bilayer with SnSe2 below and SnSSe above, AbC CaB stacking, SnSSe layered S-Sn-Se from the bottom, bottom-up stacking notation, uppercase anions, strained into a commensurate 1×1 cell by r2SCAN+rVV10 (remark: not checked against measurements) → bilayer energy minus that of the AbC AbC stacking sequence 84.22 meV per unit cell, interlayer spacing d (between the facing atomic planes) 3.816 Å, electrostatic potential offset between vacuum plateaus (top minus bottom) 312.2 mV
gas-phase proton-transfer reaction ZrH2Cl2 + H2 → ZrH3Cl + HCl by collision-limit rate theory on PW6B95-D3(BJ)//ωB97X-D3(BJ) (remark: the same calculation in ωB97M-V missed its lab check on rates; no saddle was found, and the real rate may be far lower) → common logarithm of an upper bound on the second-order rate coefficient in cm³ molecule⁻¹ s⁻¹ at 100 °C in the infinite-pressure limit -37.8, common logarithm of an upper bound on the second-order rate coefficient in cm³ molecule⁻¹ s⁻¹ at 200 °C in the infinite-pressure limit -31.6, common logarithm of an upper bound on the second-order rate coefficient in cm³ molecule⁻¹ s⁻¹ at 300 °C in the infinite-pressure limit -27.5, common logarithm of an upper bound on the second-order rate coefficient in cm³ molecule⁻¹ s⁻¹ at 400 °C in the infinite-pressure limit -24.6
alpha-Al2O3 (R-3c), Hf on Al's site next to N on O's site, charge -1, spin 1/2, about C1 symmetry, nucleus: O with 3 Al at 1.81 to 2.05 Å and 1 Hf at 2.21 Å, 2.21 Å from the atom with the most spin by DD-PBE0 on HSE06 geometries → isotropic part of the ¹⁷O hyperfine tensor -12.0 MHz, anisotropic ¹⁷O hyperfine coupling constant b (A∥ = a + 2b) -3.84 MHz, atomic spin population (Voronoi partitioning) 0.044 electrons
SiH2(NEt2)2 adsorbed on fluorinated bixbyite Y2O3(111), with 3.1 bridging F per nm², associative (non-dissociative) adsorption at 0.52 nm⁻² by r2SCAN+rVV10 → net QTAIM charge of the adsorbate 0.04 e, adsorption-induced vacuum level shift -0.03 eV
cubic boron arsenide (F-43m), substitutional nickel on the boron site (Ni_B), N_defect = 1e20 cm^-3, charge state +1, free-carrier scattering omitted by r2SCAN + T-matrix and Boltzmann transport (remark: this method missed its lab check on dopants that give free carriers; rough, as its electronic state depends on the k-points) → average phonon-defect scattering rate at 1.5 THz due to force-constant changes only 6.1 ns⁻¹, average phonon-defect scattering rate at 2 THz due to force-constant changes only 37 ns⁻¹, average phonon-defect scattering rate at 3 THz due to force-constant changes only 190 ns⁻¹, average phonon-defect scattering rate at 4 THz due to force-constant changes only 110 ns⁻¹, average phonon-defect scattering rate at 6 THz due to force-constant changes only 75 ns⁻¹, average phonon-defect scattering rate at 8 THz due to force-constant changes only 75 ns⁻¹
solid Zn2(C17H32N3)2(Et)2 (C17H32N3 has SMILES CCN(CC)C(=NC1CCCCC1)[N-]C1CCCCC1), molecular crystal, space group P-1 by rev-vdW-DF2 (remark: this method missed its lab check on differences between like compounds; melting and decomposition are ignored; this method overstates metal-organics' vapor pressures, on average over tenfold; a very soft mode may overstate the entropy and pressure; this functional's sublimation energies depend on the pseudopotentials) → decimal logarithm of the saturated vapour pressure in Pa at 25 °C -7.4, decimal logarithm of the saturated vapour pressure in Pa at 125 °C -0.3, decimal logarithm of the saturated vapour pressure in Pa at 175 °C 2.1, decimal logarithm of the saturated vapour pressure in Pa at 225 °C 3.9, T_subl at p_sat = 1 Torr 449 K
Si0.5Ge0.5(100), with OH on each dimer's Si and H on its Ge, on alternate sides of the row, etch step (*GeH)(*Si)2Si(OH) + H2O(g) → (*GeH)(*Si)Si(OH)2 + *SiH (H2O breaking the Si-Si back bond), at a site where one Si atom starts bonded to O at 1.66, Si at 2.35, Si at 2.37, Ge at 2.47 Å, 1.22 nm² cell by r2SCAN+rVV10 (remark: not checked against measurements; one random arrangement of the alloy) → E_ads before reaction (negative = bound) -0.66 eV, reaction energy with the separated reactants as the zero of energy -0.62 eV, reaction energy relative to the separated reactants, at the most favorable site found -0.67 eV
CH3CH2OH(ads) → CH3CH2O(ads) + H(ads) on Mo(110) at a PhEt precoverage of 1.7 nm⁻², 1.75 nm² cell, PhEt: ethylbenzene by RPBE//rev-vdW-DF2 (remark: not checked against measurements; the search may have missed a lower arrangement of the layer) → energy change of the surface reaction, each species adsorbed on its own -1.32 eV
the second intermediate in the aqueous cleavage of the Si-O bond of Si(OH)3-OSi(OH)2F (a cluster model of SiO2) by HF, 3 further explicit waters, etchant at 1 mol/L, associative path; at this point: adduct by B3LYP-D4/C-PCM → d(Si–O) for the bond to the leaving group 1.898 Å, Si–F bond distance (new bond) 1.696 Å, angle between the newly formed bond and the leaving-group bond 179 °
polar orthorhombic (Pca21) Hf0.25Zr0.75O2 with La on 6.25% of the cation sites and compensating vacancies on 1.56% of the O sites, stress-free, one quasi-random Zr23Hf7La2O63 cell, uniform polarization reversal with the polar and spacer layers swapping roles by LDA (remark: the same calculation in r2SCAN+rVV10 missed its lab check; real films switch at far lower fields) → intrinsic coercive field from the maximum slope of the switching path, forward 8.4 MV/cm, ideal coercive field from the steepest point of the switching energy profile, backward 3.4 MV/cm
interstitial Y in fluorinated silica glass (SiOF) containing 7% F, most stable site in each amorphous cell, cell-averaged by r2SCAN+rVV10 on r2SCAN geometries (remark: not checked against measurements; the glass is a bond-switching model; charge or spin leaves the guest in some cells) → E(+1/0) - E_VBM 5.07 eV
RuSi (Pm-3m), Ar trapped at a vacancy of Ru by RPBE on rescaled r2SCAN geometries (remark: not checked against measurements; the small cell strains the interstitial, raising its energy) → log₁₀ cv for 50% Ar trapping at 100 °C (cv in vacancies per host atom) -63.6, log₁₀ cv for 50% Ar trapping at 400 °C (cv in vacancies per host atom) -34.9, log₁₀ cv for 50% Ar trapping at 800 °C (cv in vacancies per host atom) -21.6
gaseous Ir(CH3)3F3 by ωB97M-V//ωB97X-D3(BJ) → ground-state spin multiplicity 2
heavily magnesium-doped BAs (F-43m, 1.1×10²¹ dopant atoms/cm³ on 3.12% of the boron sites), periodically repeated neutral dopants, lattice constants fixed at the undoped r2SCAN values, no SOC by LAK on r2SCAN geometries (remark: not checked against measurements) → Fermi energy measured down from the top of the valence band in the dopant-free host with as many holes and a uniform neutralizing background 0.385 eV
4H-silicon carbide, fluorine in an interstitial position adjacent to substitutional magnesium on the silicon site (F_i–Mg_Si), h configuration on the Si sublattice, M(q = -1) = 0 μ_B, M(q = -2) = 1 μ_B, with the q = -1 state metastable by HISS (remark: a lower electronic state was found; one charge is never the lowest (negative U); such values missed their lab check) → vertical photoionization energy for electron emission from charge state -2 3.20 eV, photon energy of vertical emission on hole capture at charge -2, if radiative 0.48 eV
amorphous form of In2O3, O atom (bonded to 3 In; 3.05 Å from the defect) at an O vacancy (charge +2; the missing O was bonded to 4 In; nearest metals In at 2.1 Å, In at 2.1 Å, In at 2.6 Å, In at 3.0 Å and In at 3.5 Å) by HSE06 on r2SCAN geometries (remark: such values missed their lab check; a learned potential made the glass) → ¹⁷O quadrupolar coupling constant C_Q 6.27 MHz
P in the core of the Σ13 (510)[001] STGB in FCC Cu, substitutional at Cu site, 3.07 solute atoms/nm² by PBEsol + Landauer transport (remark: the same calculation in r2SCAN missed its lab check on pure metals' clean boundaries; may not be converged) → additional specific resistance due to the solute 0.225 fΩ m², resistance–area product (RA) 0.337 fΩ m², mean electron reflection probability 27.6 %, Landauer conductance divided by cross-sectional area 0.8199 ×10¹⁵ S/m²
gas-phase abstraction pathway from Al(C2H5)3 + F to Al(CH3CH)(C2H5)2 + HF by PBE0-D3(BJ)//ωB97X-D3(BJ) → H(products) − H(reactants) at 298 K -176.2 kJ mol⁻¹
2H-molybdenum disulfide (P6_3/mmc), substitutional oxygen on the sulfur site adjacent to substitutional oxygen on the sulfur site (O_S–O_S), 2H polytype, at the measured lattice, charge 0, D3h symmetry, atom: one of the defect's two O, with 3 Mo and 1 O as neighbours by r²SCAN → highest single-atom vibrational wavenumber with all other atoms frozen 575 cm⁻¹, single-atom vibrational frequency along the axis of intermediate stiffness with all other atoms frozen 453 cm⁻¹, single-atom vibrational frequency in the softest direction with all other atoms frozen 451 cm⁻¹
amorphous InGaO_x (In/Ga = 1/5), In atom (bonded to 5 O; 3.75 Å from the defect) at an O vacancy (charge +2; the missing O was bonded to 3 Ga; nearest metals Ga at 2.1 Å, Ga at 2.5 Å, Ga at 2.8 Å, Ga at 3.1 Å and Ga at 3.2 Å) by r²SCAN (remark: such values missed their lab check, which had only other elements; a learned potential made the glass) → nuclear quadrupole interaction constant C_Q(¹¹⁵In) -269 MHz, quadrupolar asymmetry 0.54
parallel CdI2-type ZnBr2-on-PtSe2 bilayer, AbC BcA stacked, bottom-up stacking notation, uppercase anions, strained into a commensurate 1×1 cell by HSE06-D3(BJ) on r2SCAN+rVV10 geometries (remark: not checked against measurements; sensitive to the layer spacing, which this method didn't relax) → bilayer energy minus that of the AbC AbC stacking sequence 0.22 meV per unit cell
wurtzite Al0.67Sc0.33N(0001) thin-film capacitor with its top and bottom Ni(111) electrodes shorted together, 8 cation planes, zigzag-chain ordered alloy of the minority cation, fcc Ni clamped to the film's in-plane lattice parameter, abrupt single-domain supercell, at the interface facing the tail of P by r2SCAN+rVV10 (remark: not checked against measurements) → surface density of contacts between the film's N and the electrode's Ni 18.1 per nm², minimum N(film)–Ni(electrode) interatomic distance d_min 1.91 Å, average N(film)–Ni(electrode) contact distance 2.10 Å, surface density of contacts between the film's Al and the electrode's Ni 13.3 per nm², minimum Al(film)–Ni(electrode) interatomic distance d_min 2.55 Å, average Al(film)–Ni(electrode) contact distance 2.72 Å
reaction Ru(tmm)(CO)3* → Ru(tmm)(CO)2* + CO* on Ru(10-15) precovered with 2.4 tmm per nm², 1.69 nm² cell, tmm: trimethylenemethane by harmonic transition-state theory on optB88-vdW//rev-vdW-DF2 (remark: the same calculation in rev-vdW-DF2 missed its lab check on clean surfaces' barriers; a ligand is bound by another atom than usual; may be too fast, as any rise to the separated fragments isn't counted) → log10(kf/s⁻¹) at 200 °C 12.8, log10(kf/s⁻¹) at 300 °C 12.9, log10(kf/s⁻¹) at 400 °C 12.9
zinc-blende gallium arsenide (F-43m), nitrogen in an interstitial position (N_i), charge +1, Cs symmetry, local vibrational mode: the 2nd highest of 3 by r²SCAN (remark: the structure may be metastable in r2SCAN) → mode kinetic energy fraction on the defect N 0.90, proportion of the vibrational mode's kinetic energy carried by an As neighbour 1.90 Å away from the N of the defect (greater share of 2 such neighbours) 0.05, fraction of the mode's kinetic energy on an As atom 1.90 Å from the defect's N (smaller fraction of 2 such atoms) 0.05, angle of the mode eigenvector to a ⟨110⟩ axis at the defect's nitrogen atom 0 °
reaction Ni(tmeda)Cl2* + Al* → Ni(tmeda)Cl* + AlCl* on Al-terminated Ni2Al3(10-11), tmeda: tetramethylethylenediamine by RPBE//rev-vdW-DF2 (remark: this method puts whole depositions too far uphill) → energy change of the surface reaction, each species adsorbed on its own -0.71 eV
ditantalum nitride (P-31m), diffusion of interstitial bromine, along [001], the slowest diffusion direction by PBEsol + harmonic transition-state theory on rescaled r2SCAN geometries and vibrations (remark: not checked against measurements; the lowest interstitial has a host atom off its site, which may take a high barrier to reach; in the undisturbed crystal it would dissolve less, bind to vacancies more strongly and perhaps move faster; the small cell strains the interstitial, raising its energy; the small cell strains the saddle, raising its energy; most of the impurity would be trapped at vacancies, so a measured diffusivity would be lower; reaching this path from the most stable site may cost more) → common logarithm of the diffusion constant in m² s⁻¹ at 100 °C -39.3, common logarithm of the diffusion constant in m² s⁻¹ at 400 °C -24.9, common logarithm of the diffusion constant in m² s⁻¹ at 800 °C -18.2, diffusion activation energy Q (from the slope of the Arrhenius plot at 400 °C) 2.39 eV, log10 of the diffusion pre-exponential factor D0 (m²/s) at 400 °C -7.0
non-crystalline In–Ga–Zn oxide with [In]:[Ga]:[Zn] = 3:1:1, O atom (bonded to 4 In at 2.13 to 2.35 Å), quenched sample no. 8, free of defects by HSE06 on r2SCAN geometries (remark: such values missed their lab check; a learned potential made the glass) → ¹⁷O quadrupolar coupling constant C_Q 2.77 MHz
tetragonal lead titanate (P4mm), substitutional lithium on the titanium site (Li_Ti) by DD-RSH-CAM (remark: a charge may not be stable) → E(-1/-2) - E_VBM 0.55 eV, E_CBM - E(-1/-2) 3.31 eV, E(-2/-3) - E_VBM 0.76 eV, E_CBM - E(-2/-3) 3.10 eV
(2×1)-reconstructed Si(100) surface with each dimer atom capped by a single H, band of the Si-H stretch of SiH bonded to three Si (3 modes per cell) at the reacting site after the step Si-H* + Hf(OMe)4 → Si-Hf(OMe)3* + MeOH, in-plane cell area of 1.2 nm² by PBEsol (remark: not checked against measurements; the product may have lower forms; rough, from few k-points) → per-cell infrared absorption intensity summed over x and y in the surface plane 81 km/mol
hydroxylated hexagonal La2O3(0001), with 10.0 OH per nm², C atom (bonded to H and 2 C; one of 3 alike) of intact adsorbed pyridine, coverage 0.83 per nm² by HSE06 ΔSCF on r2SCAN+rVV10 geometries (remark: its lab check passed, but had no case like this; one of several forms of this termination; the surface is metastable, as it has a lower form; a little less sure, as it converged slowly) → C 1s BE (vs. E_vac of the adsorbate-free surface, one-point calibration to experiment) 289.92 eV
non-crystalline In–Ga–Zn oxide with [In]:[Ga]:[Zn] = 2:1:2, O atom (bonded to 1 In and 3 Zn; 3.07 Å from the defect) at interstitial H (charge -1; as a hydroxyl; nearest metals Zn at 2.6 Å, In at 2.6 Å, In at 2.9 Å, In at 2.9 Å and In at 3.0 Å) by r²SCAN (remark: such values missed their lab check; a learned potential made the glass; it may ionize in a larger cell; metals trap two of the electrons, and in HSE06 such forms are almost never as stable as charge +1) → ¹⁷O quadrupolar coupling constant C_Q -2.92 MHz, quadrupolar asymmetry 0.66
monoclinic hafnium oxide, substitutional titanium on the hafnium site adjacent to substitutional fluorine on the oxygen site (Ti_Hf–F_O), O sublattice position coordinated by 3 Hf atoms, mean separation 2.08 Å, total spin magnetization 1 μB (charge state 0), 2 μB (charge state -1) by r²SCAN (remark: the host also self-traps holes; such energies were too low in their lab check) → photon energy of vertical emission on hole capture at charge -1, if radiative 3.30 eV